DFT results

- CaMg2Bi2 (space group P-3m1): r2SCAN meta-GGA net magnetic moment μ 0.0 μB/atom
- selenium oxydibromide (SeOBr2) (space group #82): r2SCAN+D4 net magnetic moment μ 0.0 μB/atom
- lead monosulfide (PbS) (space group #107): GGA-PBE net magnetic moment μ 0.0 μB/atom
- AcAlF6 (space group #166): r2SCAN0 net magnetic moment μ 0.0 μB/atom
- Cs5BiTe (space group #6): GGA-PBE net magnetic moment μ 0.0 μB/atom
- gamma-trititanium pentaoxide (space group #15): GGA-PBE net magnetic moment μ 0.0 μB/atom
- NiMo2S4 (space group P-1): r2SCAN meta-GGA net magnetic moment μ 0.0 μB/atom
- Ni9Al2O12 (space group #12): r2SCAN+U net magnetic moment μ 0.0 μB/atom